Computed values

Crystal  Symmetry  Method  Remark  Formation energy from the elements [eV/atom]
rhombohedral MgPbMn₂Te₄  R3m  MACE-MPA-0 (machine-learned potential)  not the ground state  -0.34